DFT results

Ti2IrN (R-3m) by DFT (PBEsol) (remark: without LO-TO splitting) => highest zone-center phonon frequency 621 cm⁻¹
Ba2 Br1 N2 (C2/c, monoclinic), uniaxial strain ∥ [100]: -1.6% by DFT (PBEsol) (remark: without LO-TO splitting) => highest zone-center phonon frequency 1313 cm⁻¹
Ir1 Ti7 (Pm$\bar{3}$, cubic) by DFT (PBEsol) (remark: without LO-TO splitting) => highest zone-center phonon frequency 298 cm⁻¹
LiSrZnF6 (P312), +0.75% biaxial strain in the (0001) plane by DFT (r2SCAN) (remark: without LO-TO splitting) => highest zone-center phonon frequency 463 cm⁻¹